First-principles data

Hf2Ta3VC6 in C2/m by PET-OMat-S (machine-learned potential) => bulk elastic modulus 267 GPa
Al3In2NAs3Sb in Cm by PET-OMAD-S (machine-learned potential) => bulk elastic modulus 67 GPa
HfZr2ZnO in Cmc2_1 by MACE-MPA-0 (machine-learned potential) => bulk elastic modulus 153 GPa
Fe3Co3Ni in R3m by MEAM (force field) => bulk elastic modulus 190 GPa
In2SiS2Se in P-1 by rVV10 => bulk elastic modulus 20 GPa
K2AsOF5 in I4mm by r2SCAN => bulk elastic modulus 23 GPa
SrScAgSSe2 in Cmcm by PBEsol => bulk elastic modulus 59 GPa
In4Al2P2SbAs3 in Pm by PET-OMAD-S (machine-learned potential) => bulk elastic modulus 57 GPa
YRhPdIn in F-43m by PBEsol => bulk elastic modulus 131 GPa
Cs2Sr2STe2 in C2/m by PET-MAD-S 1.6 (machine-learned potential) => bulk elastic modulus 15 GPa
In4Ga2Te3Se3 in Cm by PET-OMat-S+D3(BJ) (machine-learned potential) => bulk elastic modulus 27 GPa
LiCrBr4 in P2/m by rVV10 => bulk elastic modulus 22 GPa